Task: estimate the r2SCAN+SOC result for ThSi2 (space group P6/mmm).
Answer: electronic density of states near the Fermi level (within about 0.2 eV) 0.459 states/eV per atom, average vF 6.501 10⁵ m/s and energy relative to the I41/amd phase -12.19 meV per atom

Q: What does r²SCAN give for ordered Mg₀.₂₅Zn₀.₇₅O (space group Pmm2) (-0.8% uniaxial strain along [100])?
A: The average volume per atom is 11.8 Å³/atom.

Q: What does r²SCAN give for TaNb₂VO₁₀ (space group Pm)?
A: The calculated electronic band gap is 1.76 eV.

Task: estimate the r²SCAN result for BeCd₄Zn₃Te₈ (space group Pm) (+2% biaxial strain in the (100) plane).
Answer: conduction-band effective mass 0.13 m0

Task: estimate the r²SCAN result for HoRu₂Sn₂ (space group I4/mmm).
Answer: calculated electronic band gap 0.00 eV

Q: What does PBEsol give for ordered Ga₀.₂₅Al₀.₇₅N (space group P3m1) (+3% biaxial strain in the (0001) plane)?
A: The perpendicular strain ε⊥ along the (0001) normal is -1.763 %.

Task: estimate the PBE result for Mg7ZnO8 (space group P2/m) (at 4.5 GPa).
Answer: a-axis lattice constant 5.167 Å, b-axis length 2.985 Å, c-axis length 9.895 Å, ρ_calc 4.017 g/cm^3, mean NN distance 2.101 Å and smallest first-neighbour distance of magnesium 2.089 Å

Task: estimate the PBE+U result for SrAs₂V₂O₈ (space group R-3).
Answer: net magnetization 0.00 μ_B/atom

Task: estimate the PBE result for TiTaSiGe (space group Pmmm) (-2% biaxial strain in the (010) plane).
Answer: longest Si bond length in the first coordination shell 3.031 Å and perpendicular strain ε⊥ along the (010) normal 1.368 %

Task: estimate the PBEsol result for WCr₂B₃ (space group Amm2) (-1% biaxial strain in the (001) plane).
Answer: a-axis lattice constant 8.784 Å, b-axis length 2.978 Å, c-axis length 8.088 Å, ρ_calc 10.06 g/cm^3, mean NN distance 1.974 Å and smallest first-neighbour distance of boron 1.738 Å

Q: What does r2SCAN+rVV10 give for hexagonal CdH₂O₂ (+4.5% uniaxial strain along [11-20], other dimensions held)?
A: The orientationally averaged effective hole mass (harmonic average) is 1.184 m0, the energy relative to the unstrained structure is 6.370 meV per atom and the uniaxial normal stress (compression negative) is 5.091 GPa.

Task: estimate the r2SCAN+D3(BJ) result for wurtzite AlN (space group P63mc).
Answer: calculated electronic band gap 4.75 eV
Experimentally, it has a band gap of 6.23 eV (300 K).